DFT results

Task: estimate the HSE06+D3(BJ) result for C4H6 in C2/m.
Answer: calculated minimum vertical band gap 6.319 eV

Q: What does HSE give for BaSrY2O5 in P1?
A: The calculated bandgap energy is 4.76 eV.

Task: estimate the MS2 result for orthorhombic Rb₃NbSe₃Te in Cmc2₁ (ordered Cm structure with 40% unlike-atom pairs) (remark: doubtful: it includes the strain energy of another functional's geometry).
Answer: energy per atom referenced to the R3m atomic arrangement -0.102 meV/atom

Q: What does HSE give for monoclinic Sr₂MgO₂I₂ in C2/m (biaxial ε∥ = +2%, (001) plane)?
A: The a is 12.37 Å, the lattice constant b is 4.227 Å, the unit cell dimension c is 8.208 Å, the ρ is 4.475 g/cc, the nearest-neighbor distance averaged over all atoms is 2.433 Å and the shortest bond length from Mg to its first coordination sphere is 1.919 Å.

Task: estimate the PET-OMat-S (machine-learned potential) result for tetragonal CaAuHg₃ in I4mm.
Answer: atomic volume 26.0 Å3/atom

Q: What does r²SCAN give for rhombohedral Pb₇S₂SeTe₄ in R3m (remark: doubtful)?
A: The me* is 0.21 m₀.

Q: What does GW (G0W0 from r²SCAN) give for tetragonal ZrSi₅N₈ in I4̄?
A: The calculated bandgap energy is 4.72 eV.

Q: What does r²SCAN+SOC give for monoclinic TiMnTe₄ in C2/m?
A: The calculated bandgap energy is 0.00 eV.